DFT results

F6 Fe1 Mn1 Ni1 (P312) by r2SCAN+U => net moment 0.78 μB per atom
Ho3 In1 O6 (R3) by optB86b-vdW => volume 14.0 Å³ per atom